SiO2 (amorphous, surface OH: 4.1 nm⁻²), band of the antisymmetric N-C stretch of CH3 bonded to N (mixed with the antisymmetric Si-O stretch of O bonded to two Si; the lower in wavenumber of 2 such; one mode per cell) at the reacting site after the step O-H* + SiMe2(NMe2)2 → O-SiMe(NMe2)2* + CH4, 1.5 nm² cell by rev-vdW-DF2 (remark: one small patch, and a learned potential made the glass; the product may have lower forms) → mean length of the stretching bonds 1.478 Å